{"compound": "tantalum tungsten titanium nitride (TaWTiN₃)", "space_group": "P3, No. 143", "system": "neutral W monovacancy, 36-atom supercell", "method": "GGA-PBEsol", "average nearest-neighbor outward relaxation at the defect site [angstrom]": 0.075, "largest atomic shift in the host crystal [angstrom]": 0.087}